[r²SCAN-D4//PBE0-D3(BJ)] gas-phase reaction BH2(vinyl) → BH + C2H4 (remark: not checked against measurements; the saddle lies below the separated products): enthalpy of activation at 298 K (one step) = 218.6 kJ/mol
[r²SCAN+rVV10] pseudomorphic Co on Ni(110), 2 monolayers (remark: the program warned about an electronic state): workfunction = 4.42 eV, minimum first-layer–substrate Ni distance = 2.47 Å, Bader charge per atom in the first layer = 0.03 e, absolute Hirshfeld spin moment per atom of the top layer = 2.01 μB, surface-layer d-band centre with respect to the Fermi level = -1.85 eV
[transition-state theory on r²SCAN+rVV10] pristine TiN(100), reaction Ru(tmm)(CO)3 → Ru(tmm)(CO)2* + CO* (Ru(tmm)(CO)3 = tricarbonyl(trimethylenemethane)ruthenium) at a full inhibitor layer of butyltrihydroxysilane (bound by Si(nBu)(OH)3 → SiC4H11O3* + ½ H2; 5.6 per nm²), A = 1.78 nm², P = 10 Pa (remark: not checked against measurements; a surface atom is drawn up, over an unknown barrier; from a constrained structure, not a true saddle; its electronic state is in doubt; with estimated vibrations): log10 of the prefactor of the reaction from the adsorbed state in s⁻¹ at 250 °C = 11.3, common logarithm of the forward reaction rate coefficient (per second, from the adsorbed state) at 250 °C = -82.8
[LDA on PBEsol geometries] Co (cobalt metal) (P63/mmc), randomly distributed C interstitials, 12.0 per 100 host sites, ferromagnetic initial configuration: DOS at EF = 0.97 states/(eV atom)